* Al vacancy near the SiO2/Al0.25Ga0.75N interface, polar faces of Al0.25Ga0.75N, interface 2: N-polar Al0.25Ga0.75N(000-1) against SiO2, site 3.9 Å into Al0.25Ga0.75N with 4 N neighbours: DFT-HSE06 (remark: one site in one model; this method missed its lab check) isotropic N-14 hyperfine coupling of the atom with the most spin (charge state -1) 17.8 MHz
* N_O defect near the interface between amorphous Al2O3 and the amorphous InGaZnO4 beneath it, at a depth of 1.4 Å in amorphous Al2O3 from interface 2, 3-fold coordinated by Al: DFT-HSE06 (remark: one site in one model; this method missed its lab check) isotropic N-14 hyperfine coupling of the atom with the most spin (charge state +4) 43.6 MHz
* Ga vacancy near the interface between Al2SiO5 and GaN(0001), GaN (0001) Ga-face against Al2SiO5, interface 1, 6.1 Å into GaN, site bonded to 4 N: DFT-HSE06 (remark: one site in one model; the defect moves or rebonds away from this site; this method missed its lab check) isotropic N-14 hyperfine coupling of the atom with the most spin (charge state +2) 54.6 MHz
* Ga vacancy near the interface between SiO2 and GaN(1-100), 3.4 Å from interface 2 on the GaN side, site with 4 N neighbors: DFT-HSE06 (remark: one site in one model; this method missed its lab check) isotropic N-14 hyperfine coupling of the atom with the most spin (charge state -2) 39.1 MHz
* V_O + N near the interface of a-HfO2 on a-InGa3Zn2O8, d_int = 1.4 Å (in a-InGa3Zn2O8, from interface #1): DFT-HSE06 (remark: one site in one model; the defect moves or rebonds away from this site; this method missed its lab check) isotropic N-14 hyperfine coupling of the atom with the most spin (charge state +3) 14.6 MHz
* N_O defect near the interface between amorphous Al2O3 and the amorphous InGaZn4O7 beneath it, d = 0.3 Å from interface 1 into a-Al2O3, first shell 1 Al / 1 Ga / 2 Zn: DFT-HSE06 (remark: one site in one model; this method missed its lab check) isotropic N-14 hyperfine coupling of the atom with the most spin (charge state +2) 33.0 MHz
* gallium vacancy near the heterointerface of pseudomorphic Al0.25Ga0.75N grown on GaN(0001), Ga-polar (0001) GaN/Al0.25Ga0.75N interface 1, 1.6 Å into the Al0.25Ga0.75N, site with 4 N bonds: DFT-HSE06 (remark: one site in one model; the defect moves or rebonds away from this site; this method missed its lab check) isotropic N-14 hyperfine coupling of the atom with the most spin (charge state +4) 30.4 MHz